Simulation summary

## amorphous SiO2 with 4.1 OH per nm², reaction O-H* + GaCl3 → O-GaCl2* + HCl at a full inhibitor layer of (dimethylamino)trimethylsilane (bound by SiMe3(NMe2) + H* → SiC3H9* + C2H7N; 2.8 per nm²), 1.45 nm² cell
r2SCAN+rVV10 results
remark: includes a rearrangement of the surface; one patch of a glass that a learned potential made; the slab has a lower form
H–Cl distance between the reacting atoms in the transition state: 1.53 angstrom
Ga–O distance between the reacting atoms in the transition state: 1.90 angstrom
O–H distance between the reacting atoms in the transition state: 1.22 angstrom
Ga–Cl distance between the reacting atoms in the transition state: 2.78 angstrom